DFT results

According to HSEsol, Cu9Al27As17NSe18 (space group Pmm2) has a magnetic moment of 0.0 μ_B/atom.
At the r²SCAN level, LuTiTaO6 (space group Pna21) shows a mean linear thermal expansion coefficient at 300 K within the full quasi-harmonic approximation (r2SCAN) of 7.2 ppm/K and a percentage of the positive CTE contribution offset by negative-Grüneisen modes at 300 K (r2SCAN) of 0.00 %.
At the r²SCAN level, tetragonal Mn5GeB2 (space group I4/mcm) shows a modulus of elasticity in shear of 111 GPa and an E-modulus of 257 GPa.
At the r2SCAN+rVV10 level, trigonal Sb4SiSe4 (space group P-3m1) shows a heat of formation of -0.1 eV/atom.
According to r²SCAN, orthorhombic TbNiSi2 (space group Cmcm) has a heat of formation of -0.9 eV/atom.
According to HSE06, orthorhombic TlCuZrTe3 (space group Cmcm) has a calculated band gap Eg of 0.3 eV.
At the r²SCAN level, rhombohedral NbW8 (space group R-3) shows a modulus of elasticity in shear of 147 GPa and an E-modulus of 378 GPa.
According to r2SCAN+rVV10, tetragonal Mg4Hg11CrSe16 (space group I-42m) has a heat of formation of -0.5 eV/atom.
At the r²SCAN level, orthorhombic NaYIrO4 (space group Pnma) shows a magnetic moment of 0.0 μ_B/atom.
At the r²SCAN level, a neutral V_O center in Tl2Pt2O7 pyrochlore shows a vacancy-induced change in total magnetic moment of 0.00 μ_B.
According to r2SCAN+rVV10, monoclinic V5Se8 (space group C2/m) has a calculated band gap Eg of 0.0 eV.
According to r²SCAN, tetragonal K4BaNb5O15 (space group P4/mmm) has a cell volume per atom of 13 Å^3/atom.
According to HSE06, Sc6ReO12 (space group R-3) has a calculated direct band gap of 1.77 eV.
At the r²SCAN level, orthorhombic HoAlO3 (space group Pnma) shows a heat of formation of -3.7 eV/atom.
At the r²SCAN level, Ge3O5(O2) (space group P1) (no spin) shows a heat of formation of -1.4 eV/atom.
According to r²SCAN, Ho3Ag4Sn4 (space group Immm) (remark: 4f levels left out) has a calculated band gap Eg of 0.0 eV.
At the the study of a defect (r2SCAN, against HSE06's band edges, with one trapped carrier's self-interaction removed) level, an Al_In center in triclinic InGa3O6 (space group P-1) shows a ΔHf of the defect at EF = E_VBM + Eg/2 in its most favorable growth limit of 0.10 eV.
According to r²SCAN, the (213) surface of Pd2Si (space group I4/mmm) has an E_vac − EF of 4.7 eV. In experiments on Pd2Si (P-62m), the work function is 5.1 eV.
According to r²SCAN, CaTi2Bi2O (space group P4/mmm) has a cell volume per atom of 22 Å^3/atom.
According to r²SCAN, hexagonal LaPt5 (space group P6/mmm) has a modulus of elasticity in shear of 77 GPa and an E-modulus of 205 GPa.
According to r2SCAN+rVV10, Cs3In2Bi2 (space group Immm) has a heat of formation of -0.5 eV/atom.
According to r²SCAN, orthorhombic YCu4Ga (space group Cmmm) has a cell volume per atom of 15 Å^3/atom.
At the r²SCAN level, monoclinic Y4Ni3Zn (space group Pm) shows a modulus of elasticity in shear of 23 GPa and an E-modulus of 63 GPa.
According to r²SCAN, the (331) face of cubic Ni2HfGe (space group Fm-3m) (spin-unpolarized) has a surface energy per unit area of 1.6 J/m^2.
At the r²SCAN level, triclinic Mo3Cr22Ni50 (space group P1) shows a magnetic moment of 0.0 μ_B/atom.
At the r²SCAN level, the (100) face of orthorhombic LuAlO3 shows a surface energy per unit area of 1.8 J/m^2.
According to derived from HSE06, and from the study of self-trapping (r2SCAN, with the carrier's self-interaction removed), with any spin-orbit correction, spinel ZnGa2O4 (space group Fd-3m) has a calculated Eg (incl. any SOC shift) − STH level depth of 3.44 eV.
At the r²SCAN level, the (20-1) surface of Ga4SnO8 (space group C2/m) shows an ionization potential of 8.1 eV.
At the HSE06 level, BiInTe (space group Pnma) shows a calculated band gap Eg of 0.9 eV.
According to r²SCAN, triclinic Zn7FeTa8O28 (space group P1) has a modulus of elasticity in shear of 54 GPa and an E-modulus of 143 GPa.
According to r²SCAN, monoclinic Tl2Cu2Hf3Se8 (space group C2/m) has a heat of formation of -1.1 eV/atom.
At the HSE06 level, orthorhombic BaY2O4 (space group Pnma) shows a calculated band gap Eg of 4.9 eV.